crystal	symmetry	functional	result
La2PtSi2	C2/m, monoclinic	r²SCAN	mean interband ε2 from 800 to 2500 nm 25
La2Ir3ZnGe4	P-4m2, tetragonal	r²SCAN	electrons per atom (filled shells, Zn 3d) 9.9; band centre from the Fermi level (filled shells, Zn 3d) -7.69 eV; electrons per atom (filled shells, Ge 4s) 1.4; band centre from the Fermi level (filled shells, Ge 4s) -9.18 eV; electrons per atom (filled shells, Ge 4p) 2.9; band centre from the Fermi level (filled shells, Ge 4p) -3.60 eV